Simulation summary

According to N12, HfTa3Mn2Au18 (I4mm) (remark: doubtful: it includes the strain energy of another functional's geometry) has a formation energy of 0.2 eV/atom.
According to PET-MAD-S 1.6 (machine-learned potential), the (010) orthorhombic SrSn5 surface (#71) (13.9 Å film) has a surface energy of 0.6 J/m2.
According to r2SCAN, orthorhombic InGaSeS (#46) (remark: doubtful: the gap is so narrow that the bands may be crossed or inverted) has a theoretical band gap of 0.1 eV.
At the PET-OMat-S (machine-learned potential) level, a Zn_Mn center (next to 2 Ir and 10 Mn) in hexagonal Mn5Ir (#189) (1 in 30) shows a substitution energy of 0.6 eV.
According to HISS, trigonal Pb2Bi2S3Po2 (#164) has a theoretical widest gap near the Fermi level of 0.763 eV and a theoretical gap between filled and empty levels of 0.763 eV.
According to r2SCAN, a V_Au× center in orthorhombic La2PtAuZn4 (#38) (32-atom cell, from the pure elements) has a formation energy of 1.7 eV.
According to PET-OMat-S (machine-learned potential), a Nb_Pt center in fluorite-type PtSn2 (1 in 8) has a substitution energy of 2.0 eV.
At the PBEsol level, trigonal Ni2Ag2In5Bi (#156) shows a density of states within about 0.4 eV of the Fermi level of 0.424 states/eV per atom.
At the HSE06 level, monoclinic Ag2CuAl4 (#8) shows a theoretical band gap of 0.0 eV.
At the r2SCAN level, Al substituting for Zn in Ba3Au2Zn2P4 (P-3m1) (1 in 8) shows a substitution energy of 0.0 eV.
At the HSE06 level, TaNbC2 (P31m) shows a density of states within about 0.4 eV of the Fermi level of 0.335 states/eV per atom.
According to vdW-DF-cx, trigonal La3CuAl3Si2 (#157) has a density of states within about 0.4 eV of the Fermi level of 0.469 states/eV per atom.